Simulation summary

## Zr [Fm-3m, cubic], (111) surface plane, 12.9 Å slab
DFT (PBE) results
γ$_{surf}$: 1.50 J m-2
measured: Zr (α (hcp), P63/mmc): mean surface energy 1.9 J/m²

## rutile (TiO$_{2}$), (100) surface plane, 4.6 Å slab
PW91 results
remark: doubtful: it includes the strain energy of another functional's geometry
γ$_{surf}$: 0.59 J m-2
measured: TiO2 (rutile, P42/mnm): mean surface energy 2.2 J/m² (anhydrous surface)

## ordered HgS$_{0.2}$Se$_{0.4}$Te$_{0.4}$ [R3m, rhombohedral], (11-20) surface plane, 4.4 Å slab
DFT (PBEsol) results
γ$_{surf}$: 0.13 J m-2

## rock-salt HfC, (001) surface plane, 20.9 Å slab
r2SCAN meta-GGA results
remark: doubtful: it includes the strain energy of another functional's geometry
γ$_{surf}$: 1.87 J m-2
measured: HfC (phase not stated): mean surface energy 1.825 J/m² (1773 K, multiphase equilibrium)

## CuPt-ordered In2AsSb [R3m], (11-20) surface, 4.5 Å film
DFT (PBEsol) results
γ$_{surf}$: 0.39 J m-2

## Nb$_{4}$C$_{3}$ [R3m, rhombohedral], (11-20) surface plane, 4.7 Å slab
DFT (PBE) results
remark: doubtful: it includes the strain energy of another functional's geometry
γ$_{surf}$: 3.01 J m-2

## CuSe [P6$_{3}$/mmc, hexagonal], (10-10) surface plane, 13.4 Å slab
DFT (PBE) results
γ$_{surf}$: 0.41 J m-2

## t-ZrO$_{2}$, (100) surface plane, 9.1 Å slab
rigid-ion Morse (force field) results
remark: doubtful
γ$_{surf}$: 2.47 J m-2
measured: ZrO2 (tetragonal, P42/nmc): mean surface energy 0.9 J/m² (nanostructure, surface enthalpy, nanocrystalline samples, area from XRD crystallite size, oxide melt solution calorimetry)

## In$_{2}$CS [R3m, rhombohedral], (11-20) surface plane, 3.8 Å slab
DFT-LDA results
remark: doubtful: it includes the strain energy of another functional's geometry
γ$_{surf}$: 0.84 J m-2

## TiNbAlC [P-3m1, trigonal], (11-20) surface plane, 7.7 Å slab
DFT (PBEsol) results
γ$_{surf}$: 2.79 J m-2

## Pb$_{5}$Sb [R32, rhombohedral], (10-10) surface plane, 6.9 Å slab
DFT (PBEsol) results
γ$_{surf}$: 0.33 J m-2

## WPb2 [P6222], (0001) surface, 12.7 Å film
DFT (PBE) results
γ$_{surf}$: 0.39 J m-2

## ordered Mg$_{0.5}$Zn$_{0.5}$O [Cm, monoclinic], (010) surface plane, 5.0 Å slab
DFT-LDA results
remark: doubtful: it includes the strain energy of another functional's geometry
γ$_{surf}$: 1.42 J m-2

## α-BeO, (10-10) surface plane, 18.7 Å slab
DFT (PBE) results
remark: doubtful: it includes the strain energy of another functional's geometry
γ$_{surf}$: 1.71 J m-2

## Na$_{2}$Zn$_{2}$S$_{3}$ [P2$_{1}$/c, monoclinic], (010) surface plane, 7.1 Å slab
PET-OMAD-S (machine-learned potential) results
γ$_{surf}$: 0.36 J m-2

## rock-salt MgSe [Fm-3m, cubic], (110) surface plane, 11.7 Å slab
PET-MAD-S 1.6 (machine-learned potential) results
γ$_{surf}$: 0.84 J m-2

## ordered Hf$_{0.5}$Ti$_{0.5}$Si [P2$_{1}$/m, monoclinic], (010) surface plane, 3.7 Å slab
r2SCAN meta-GGA results
γ$_{surf}$: 2.00 J m-2

## Fe$_{3}$Co$_{2}$Ni [Cmmm, orthorhombic], (100) surface plane, 5.7 Å slab
MEAM (force field) results
γ$_{surf}$: 2.28 J m-2

## BaAg2SnS4 [I222], (010) surface, 10.7 Å film
DFT (PBEsol) results
γ$_{surf}$: 0.27 J m-2

## ordered Hf$_{0.75}$Ti$_{0.25}$C [P4/mmm, tetragonal], (110) surface plane, 6.8 Å slab
PET-MAD-S 1.6 (machine-learned potential) results
γ$_{surf}$: 1.86 J m-2

## TiTaAl$_{4}$ [Amm2, orthorhombic], (010) surface plane, 7.8 Å slab
DFT (PBEsol) results
γ$_{surf}$: 1.95 J m-2

## antifluorite K$_{2}$S, (111) surface plane, 8.3 Å slab
vdW-DF-cx results
remark: doubtful: it includes the strain energy of another functional's geometry
γ$_{surf}$: 0.27 J m-2

## bcc Ta, (110) surface plane, 9.3 Å slab
PET-MAD-S 1.6 (machine-learned potential) results
γ$_{surf}$: 2.53 J m-2
measured: Ta (Im-3m): mean surface energy 2.5 J/m² (solid at melting point)

## Zr$_{3}$CN [R-3, rhombohedral], (0001) surface plane, 15.8 Å slab
DFT (PBE) results
remark: doubtful: it includes the strain energy of another functional's geometry
γ$_{surf}$: 2.93 J m-2